Q: What does DD-RSH-CAM give for a Na-on-Al substitution (NaAl) in Al₇BN₈ (Cm, no. 8) (ordered alloy, Wyckoff position 4b, coordinated by 4 N at an average distance of 1.90 Å) (remark: this charge state isn't settled)?
A: The nearest-neighbor Na-N distance (charge state -1) is 2.16 Å, the off-centre displacement of the Na atom at charge -1 is 0.11 Å, the nearest-neighbor Na-N distance (charge state -2) is 2.13 Å and the off-centre displacement of the Na atom at charge -2 is 0.10 Å.

Task: estimate the r2SCAN+rVV10 result for the reaction H* + H* → H2(g) (recombinative desorption) at two top atoms that face each other across a trough (Si-H and Ge-H) on (110) face of silicon capped with hydrogen atoms (surface supercell of 1.25 nm²).
Answer: TS distance between the two H atoms that become bonded 0.77 Å, R(Si-H) in the transition-state geometry, bond broken 2.48 Å, R(Ge-H) in the transition-state geometry, bond broken 2.52 Å and lower bound on the size of the imaginary frequency along the reaction coordinate at the TS 265 cm⁻¹

Task: estimate the HISS result for S on Ge's site next to Sn on Ge's site in diamond-cubic Ge (Fd-3m) (net spin 1 μB at charge +1 and 0 μB at charge 0) (remark: it has rearranged away from the named sites; this method missed its lab check).
Answer: donor level (+/0) above E_v 0.61 eV and donor ionization energy (+/0) 0.45 eV

Q: What does B3LYP-D4/C-PCM with 12 explicit outer waters give for aqueous [Zr(C2H4NO2)(OH)(H2O)4]²⁺ (pentagonal bipyramidal, singlet, ligand bound by 1 O on N and 1 carbonyl O, protonated at amide N; ligand, in any protonation state: acetohydroxamate)?
A: The mean bond length from Zr to the ligand's O on N is 2.145 Å, the mean bond length from Zr to the ligand's carbonyl O is 2.189 Å, the average Zr–O(hydroxide) bond length is 1.968 Å, the mean Zr–O(water) bond distance is 2.263 Å, the no. of H-bonds donated to outer H₂O is 10 and the number of hydrogen bonds accepted from outer-sphere water molecules is 3.

Q: What does r2SCAN ΔSCF on HSE06 geometries give for an O atom (bonded to 2 Si at 1.65 to 1.67 Å with an angle of 170°; 1.4 Å from the defect's centre; 2.5 Å into the amorphous Si4O5N2 from the interface) at an O vacancy with added F (charge 0; spin moment 1 μB; 2.1 Å into the amorphous Si4O5N2 from the interface) in a stack of Si₄O₅N₂-on-silicon system with (001) substrate orientation (remark: atoms' shifts narrowly missed their lab check; one small model of the interface; the mean of any spin-split line)?
A: The O 1s binding energy shift relative to the average inside the defect-free amorphous Si₄O₅N₂ is 0.33 eV.

Q: What does r2SCAN give for nitrogen-doped polar orthorhombic ZrO₂ (space group Pca2_1), N on 3.12% of anion sites, compensating V_O on 1.56% of O sites ((001) film, +2% biaxial strain, Zr₃₂O₆₁N₂ supercell, uniform polarization reversal via the tetragonal phase) (remark: not checked against measurements; the tetragonal structure is distorted)?
A: The ΔE(reversed − initial), same dopant site occupancy is 8.5 meV per formula unit and the half of the polarisation reversal 2P_s along the c-axis is 39.2 μC cm⁻².

Task: estimate the r2SCAN result for an O atom (bonded to 1 In, 1 Ga and 1 Zn; 2.89 Å from the defect) (the higher in coupling of 2 such) at an O vacancy (charge 0; the missing O was bonded to 4 Zn; nearest metals Zn at 1.6 Å, Zn at 1.6 Å, Zn at 1.7 Å, Zn at 2.1 Å and Ga at 3.5 Å) in amorphous In-Ga-Zn oxide (In:Ga:Zn = 5:1:6) (remark: such values missed their lab check; a learned potential made the glass).
Answer: ¹⁷O quadrupolar coupling constant C_Q 5.06 MHz and electric field gradient asymmetry parameter 0.17

Task: estimate the transition-state theory on RPBE with PBEsol's prefactor result for an individual Bi adatom at the Pd(111) B-step with triangular microfacets (remark: the same calculation in r2SCAN+rVV10 missed its lab check on barriers; the slab's magnetism may be an artefact).
Answer: rate constant k(25 °C) per path for hops along the step's lower edge 9100 s⁻¹, rate constant k(100 °C) per path for hops along the step's lower edge 400000 s⁻¹, rate constant k(250 °C) per path for hops along the step's lower edge 3e+07 s⁻¹ and rate constant k(400 °C) per path for hops along the step's lower edge 3.3e+08 s⁻¹